Calculated properties

With r2SCAN, we obtain for an O atom (bonded to 1 In, 1 Ga and 2 Zn; to 2 In and 1 Zn without the defect; 2.60 Å from the defect) at interstitial H (charge -1; as a hydroxyl; nearest metals Ga at 2.4 Å, Ga at 2.5 Å, Zn at 2.5 Å, Ga at 2.6 Å and In at 2.7 Å) in amorphous InGaZnO4 (cooled at 3 K/ps) (remark: such values missed their lab check; a learned potential made the glass; metals trap two of the electrons, and in HSE06 such forms are almost never as stable as charge +1; includes a lasting rearrangement of the glass; the sign means little, as η is near 1) a ¹⁷O quadrupole coupling C_Q (eQV_zz/h) of -2.87 MHz and a ηQ of 0.92.